Simulation summary

L11 NiCu (space group R-3m)
functional: GGA-PBEsol
remark: doubtful
density of states within about 0.2 eV of the Fermi energy: 0.853 states/eV per atom